First-principles data

GaB5As6 (space group Cm) was studied in DFT-PBE, where its hole mass (harmonic mean over directions) equals 0.263 m_e.
$\mathrm{Sc_{Zr}}$ in ZrSiC$_{2}$ (space group P6$_{3}$mc) (+1% biaxial strain in the (0001) plane (indexed on the ordered cell), 25% Sc doping) was studied in DFT-PBEsol, where its net spin moment of the cell equals 0.971 μB and its largest spin moment on one atom equals 0.306 μB.